Computed values

According to r2SCAN, interstitial O atom in the vicinity of the a-Al2O3/a-In3GaZn2O8 interface (5.6 Å into the amorphous Al2O3 from interface 1, bonded to 1 Al + 1 O at charge 0, bonded to 3 Al at charge -2, Fermi level at the VBM of amorphous In3GaZn2O8, against O2 molecules) (remark: one site in one model; the defect moves or rebonds away from this site; its depth differs with its charge; not checked against measurements) has a formation energy of the -1 charge state of 1.94 eV.
According to HSE06, Al on Zr's site next to Sc on Hf's site in HfZrO4 (Pc) (polar orthorhombic phase, Hf and Zr in alternate (001) planes, charge -1, spin 1/2, about C1 symmetry, nucleus: Zr with 7 O at 2.01 to 2.41 Å, 2.41 Å from the atom with the most spin) (remark: this charge is never the stable one; the isotropic part is numerically unsure by about 3 MHz; the isotropic part lacks core polarization) has an isotropic component of the ⁹¹Zr hyperfine tensor of 6.79 MHz.
According to LC-ωPBE-D3(BJ)/SMD//B3LYP-D4, Si(OH)3-GeH3 + NH4⁺/F⁻ (aqueous Si–Ge cleavage, SiGe cluster model) (3 further explicit waters, etchant at 1 mol/L, its parts already together, associative path) (remark: this method missed its lab check) has a G_rel of the product complex (25 °C, reference: infinitely separated reactants) of -68.3 kJ/mol.
At the r2SCAN on HSE06 geometries level, a Cu interstitial defect paired with an In-on-Hf substitution in monoclinic HfO2 (charge -1, spin 1/2, about C1 symmetry, nucleus: O with 4 Hf at 2.12 to 2.30 Å, 2.89 Å from the atom with the most spin) (remark: this charge is never the stable one; in a test radical the isotropic part was over 25% off the all-electron value) shows an a_iso(¹⁷O) of -18.7 MHz and an axial component of the ¹⁷O hyperfine tensor, (A∥ − A_iso)/2 of -7.38 MHz.
At the optB88-vdW//rev-vdW-DF2 level, CH3CH2OH* → CH3CH2O* + H* on Ru(0001) precovered with 9.8 CO/nm² (1.02 nm² cell) (remark: the same calculation in rev-vdW-DF2 missed its lab check on clean surfaces' barriers; the barrier may be too high, as the path starts above the reactants' lowest state) shows a forward barrier E_a,fwd, referenced to the adsorbed reactant of 1.11 eV, an E_a,rev (from separately adsorbed products) of 1.41 eV and a transition-state energy relative to that on the clean surface, both referenced to the gas phase of 0.04 eV.
At the r2SCAN-D4/SMD//B3LYP-D4 level, Si-Si bond cleavage in Si(OH)3-SiH(SiH3)2 (a cluster model of silicon) by F⁻ in aqueous solution (3 further explicit waters, etchant at 1 mol/L, associative path) (remark: this method missed its lab check) shows a Δ‡G at 25 °C (greatest increase from the reactants or any preceding local minimum) of 35.2 kJ/mol and a log10(k_Eyring/s⁻¹) per bond at 25 °C with 1 mol/L etchant of 6.6.
According to r2SCAN+rVV10, the band of the rock of CH3 bonded to Si (the highest in wavenumber of 3 such; 3 modes per cell) at the reacting site before the step O-SiMe3* + HfCl4 → O-HfCl3* + SiMe3Cl (earlier: SiMe3(NMe2) binds at O-H and loses NMe2 as HNMe2) on α-cristobalite SiO2(101) with 4.9 single silanols per nm² (1.6 nm² cell) (remark: such values missed their lab check in r2SCAN+rVV10) has a harmonic freq. (intensity-weighted avg.) of 856 1/cm and a harmonic frequency with H replaced by D of 753 1/cm.
At the PBEsol on HSE06 geometries level, antisite Ga on the P sublattice in zinc blende GaP (charge -1, spin 1/2, about Cs symmetry, nucleus: Ga with 4 Ga at 2.35 to 2.52 Å, part of the defect and with the most spin) (remark: the isotropic part lacks core polarization) shows an A_iso(⁶⁹Ga) of -7.06 MHz and a b(⁶⁹Ga) (axial hf term, A∥ = a + 2b) of 73.0 MHz.
At the r2SCAN level, W at a Ni site of the [1-10] Σ9 (221) symmetric tilt grain boundary in NiAl with the CsCl structure (substituting for Ni 1.3 Å from the boundary plane, one solute atom per 0.74 nm²) (remark: not checked against measurements) shows a bulk-to-segregation-site energy difference for the solute, substitutional in bulk NiAl as reference (negative = exothermic segregation) of 0.32 eV.
At the harmonic transition-state theory on r2SCAN+rVV10//rev-vdW-DF2 level, the dissociation of adsorbed SiH2I2 into adsorbed SiH2I and adsorbed I on the Si-terminated (011) surface of IrSi (b < a < c setting) precovered with 8.9 Cl per nm² (1.57 nm² cell) (remark: the same calculation in rev-vdW-DF2 missed its lab check on clean surfaces' barriers; it may split as it lands; DFT didn't follow the whole path) shows a log10 k_fwd (s⁻¹) at 200 °C of 5.9, a log10 k_fwd (s⁻¹) at 300 °C of 6.9 and a log10 k_fwd (s⁻¹) at 400 °C of 7.6.
At the PBEsol on HSE06 geometries level, a Ni-on-Ti substitution in rutile TiO2 (P42/mnm) (charge -1, spin 1/2, about C2h symmetry, nucleus: Ni with 6 O at 1.91 to 2.05 Å, part of the defect and with the most spin) (remark: not checked against measurements) shows a C_Q(⁶¹Ni) of -28.6 MHz.
According to PBEsol on r2SCAN geometries, Li migration by the interstitial mechanism in Nb (Im-3m) (remark: not checked against measurements; too small to resolve in some methods; activation energies built on it missed their lab check) has a migration barrier in all three dimensions of 0.01 eV.
According to RPBE//rev-vdW-DF2, the SiH3N(CH3)2 adsorbate on a tetragonal WSi2(112) slab with Si termination and a pre-existing Br adlayer of 6.4 atoms nm⁻² (1.24 nm² cell) (remark: the same calculation in rev-vdW-DF2 missed its lab check on clean surfaces; the surface itself rearranges; the layer has a lower arrangement that the search missed) has an adsorption energy ΔE_ads (exothermic negative) of 0.38 eV.
At the HISS level, a Sc-on-Zn substitution in sphalerite ZnTe (net spin 0 μB at charge +1 and 1 μB at charge 0) (remark: such values missed their lab check) shows a full width at half maximum of the emission band at 0 K for electron capture at charge +1 of 0.15 eV and an emission linewidth at 0 K for hole capture by the 0 charge state of 0.15 eV.
According to r2SCAN+rVV10//rev-vdW-DF2, the reaction ZrCp2Cl2* + Al(CH3)3* → ZrCp2Cl* + Al(CH3)3Cl* on Al-terminated D023-ZrAl3(110) (remark: this method puts whole depositions too far uphill) has a reaction energy with each species adsorbed separately of 0.36 eV.
At the rev-vdW-DF2 level, the reaction Rh(cod)(Cp)* → Rh(cod)* + (Cp)* on Rh(211) precovered with 7.9 NH per nm² (1.78 nm² cell, cod: 1,5-cyclooctadiene) (remark: this method missed its lab check on clean surfaces' barriers; it binds differently on the clean surface) shows a transition-state energy relative to that on the clean surface, both referenced to the gas phase of 4.01 eV.
At the harmonic transition-state theory on rev-vdW-DF2 level, the reaction SiBr2* → SiBr* + Br* on Si-terminated HfSi(210) (axes b < c < a) (remark: this method missed its lab check on barriers) shows a log10 k_fwd (s⁻¹) at 200 °C of 11.6, a log10 k_fwd (s⁻¹) at 300 °C of 11.8, a log10 k_fwd (s⁻¹) at 400 °C of 11.9, a lg(k_rev/s⁻¹) at 300 °C, site-normalised, unit coverages of 10.0 and a log10 γ at 300 °C, γ = reaction probability per gas-surface collision of 0.0.
According to HSE06 ΔSCF on r2SCAN geometries, an O atom (neighbours Zn at 1.94 Å (which has 4 O), Zn at 1.95 Å (4 O), Zn at 2.09 Å (5 O), In at 2.15 Å (5 O)) in amorphous oxide of In and Zn in the atomic ratio 1:5 (defect-free, quenched sample 4) (remark: not checked against measurements; a learned potential made the glass) has an O 1s core-level binding energy shift relative to the O average in the defect-free film of -0.13 eV.
At the HISS level, the Ga vacancy paired with a Cd-on-Ga substitution in wurtzite GaN (net spin 1 μB at charge +1 and 0 μB at charge 0) (remark: the same atoms are lower as another defect; from an extrapolated curve; such barriers missed their lab check, and real ones can be far lower) shows a classical barrier for hole capture at charge state 0 (configuration-coordinate diagram) of 0.24 eV.
At the PBEsol level, perovskite-phase BaZrO3 with 1 indium substituted for zirconium and 1 hydrogen interstitial for every 8 formula units (lowest arrangement found, stress-free, space group Pm, pseudocubic axes a ≤ b ≤ c) (remark: the same calculation in r2SCAN+rVV10 missed its lab check) shows a frequency of the soft mode polarized along a of 109 1/cm, a soft TO mode frequency for E ∥ b of 102 1/cm, a frequency of the soft mode polarized along c of 127 1/cm, a relative contribution of the soft mode to the lattice dielectric constant along a of 0.32, a relative weight of the soft mode in the phonon part of the permittivity (E ∥ b) of 0.27 and a soft-mode dielectric strength normalised to the sum over all polar phonons (E ∥ c) of 0.15.
According to r2SCAN+rVV10, the etch step PF3(g) → F (on 1 In) + PF2 (on 1 P) (PF3 breaking its P-F bond) on clean InP(110) (1.47 nm² cell) (remark: not checked against measurements; the saddle may be that of another motion) has an E(TS) − E(adsorbed state) of 0.50 eV, a transition-state energy vs. reactants at infinite separation of 0.02 eV, a reverse activation energy of 0.25 eV and an overall barrier (largest rise from any state to a later one) of 0.50 eV.
According to HSE06 ΔSCF on r2SCAN geometries, F on O's site next to Ti on Hf's site in HfSiO4 (I41/amd) (charge +1, atom: F with 1 Si at 1.66 Å and 1 Hf at 2.22 Å, part of the defect) (remark: such values missed their lab check, which had only other elements) has a F 1s binding energy minus that of fluorine substituting for oxygen in charge state +1 of -0.24 eV.
At the r2SCAN with HSE06 band edges level, a C-on-Al substitution in InAlP2 (P-4m2) (remark: this method missed its lab check on levels) shows a no-phonon line energy for hole trapping by the defect in charge state 0 of 1.25 eV, a Franck–Condon shift for hole capture at charge 0 of 0.61 eV, a mean energy of the phonons coupled to hole capture by a centre of charge 0 of 14 meV, a lower-bound Huang-Rhys factor for capture of a hole by the defect with charge 0 of 42.8, a classical hole capture barrier from the configuration coordinate diagram (initial charge 0) of 0.16 eV and an emission linewidth at 300 K for hole capture by the 0 charge state of 0.43 eV.
According to r2SCAN with semicore states, a Ga atom (bonded to 5 O at 1.87 to 2.11 Å) in amorphous In-Ga-Zn oxide (In:Ga:Zn = 3:2:1) (defect-free, quenched sample 7) (remark: such values missed their lab check; a learned potential made the glass) has a nuclear quadrupole coupling constant C_Q of ⁷¹Ga of -11.8 MHz.
According to r2SCAN-D4//ωB97X-D3(BJ), the gas-phase insertion Sn(CH3)4 + GeH2 → Sn(GeH2CH3)(CH3)3 has a heat of reaction ΔH at 298 K of -217.8 kJ/mol.
According to rev-vdW-DF2, cyclo[CH2CH2CHCHCH](ad) → HCp(ad) + H(ad) on Ni2Al3(10-11) (Al-terminated) (remark: this method missed its lab check) has a forward barrier E_a,fwd, referenced to the adsorbed reactant of 1.11 eV.
According to LAK on r2SCAN geometries, an O atom (bonded to 2 Ga and 1 Zn; 3.06 Å from the defect) at an O vacancy with one H 3.5 Å away (charge -1; as H on metal; the missing O was bonded to 2 Ga and 1 Zn; the metals nearest to the vacant site are Ga at 1.3 Å, Ga at 1.8 Å, Zn at 2.1 Å, Ga at 3.2 Å and Ga at 3.5 Å) in amorphous oxide of Ga and Zn in the atomic ratio 2:1 (remark: such values missed their lab check; a learned potential made the glass; metals trap two of the electrons) has a ¹⁷O quadrupolar coupling constant C_Q of 5.23 MHz.
At the optB88-vdW//rev-vdW-DF2 level, CH_ad on the Al3Sc(111) facet terminated by both Al and Sc and already bearing N adatoms at an areal density of 12.1 nm⁻² (1.16 nm² cell) (remark: the same calculation in rev-vdW-DF2 missed its lab check on clean surfaces; the surface itself rearranges; the layer rearranges into a higher form than its reference, and a lower one may exist; the layer has a lower arrangement that the search missed; may include a further rebuilding of the surface) shows an energy of formation from CH4(g) and H2(g) of -0.17 eV and a ΔΔE_ads vs. clean surface (positive = weaker binding) of -1.38 eV.
According to r2SCAN on HSE06 geometries, Ni on C's site in C (Fd-3m) (charge 0, spin 1, about C3v symmetry, nucleus: C with 4 C at 1.52 to 1.55 Å, 2.47 Å from the atom with the most spin, mean of 3 alike) (remark: in a test radical the isotropic part was over 25% off the all-electron value) has an A_iso(¹³C) of -6.36 MHz and a b(¹³C) (where A∥ = a + 2b) of 0.63 MHz.
According to optB88-vdW//rev-vdW-DF2, the HfH(NH)* fragmentation step giving HfH* + NH* on a HfN(100) slab with an Hf/N mixed termination (remark: the same calculation in rev-vdW-DF2 missed its lab check) has a forward barrier E_a,fwd, referenced to the adsorbed reactant of 2.33 eV.
According to r2SCAN+rVV10, a single Re adatom on Ag(111) (remark: this method missed its lab check on metal adatoms) has an adsorption energy relative to the free atom (negative = bound) of -2.217 eV.
According to HSE06//r2SCAN+rVV10, a single Rh adatom on monolayer WS2 (remark: the same calculation in r2SCAN+rVV10 missed its lab check on barriers) has a lowest-barrier direction's hop activation energy of 0.635 eV.